{"compound": "Co", "space_group": "P63/mmc, #194", "system": "one-dimensional strain normal to (0001), laterally clamped", "method": "r2SCAN meta-GGA", "remark": "not checked against measurements; this functional wrongly puts hcp cobalt above fcc, which may make its peak early; in PBEsol an instability sets in before the peak", "σ_ideal (uniaxial strain, first true-stress peak) [GPa]": 37.1, "nominal tensile strain at the stress maximum [%]": 30}